Simulation summary

compound  symmetry  method  bandgap (r2SCAN, SOC not included) [eV]
In3AsS3  Cm  r²SCAN  0.78
Ba3Sc2O5Se  P4/mmm  r²SCAN  2.87
YSeI  Pmmn  r²SCAN  2.57
glycine silver nitrate  P2_1  r²SCAN  2.88
NaCdSb  Pnma  r²SCAN  0.41
NaYBr4  P2/m  r²SCAN  3.69
CsRb2ZnCl5  I4/mcm  r²SCAN  4.98
C7H7NO2  P21  r²SCAN  3.78
Cs2NaLuAs2  Ibam  r²SCAN  1.64
Rb3Ru2Cl9  P63/mmc  r²SCAN  0.54
KNaAgP  P2_1/m  r²SCAN  1.18
FeSeS  P2/m  r²SCAN  0.81
C11H9F2NO2  P-1  r²SCAN  2.78
NH4LuCl4  C2/c  r²SCAN  5.35
MgBeS2  Cm  r²SCAN  3.78
La2CuGaS5  Cmc21  r²SCAN  1.23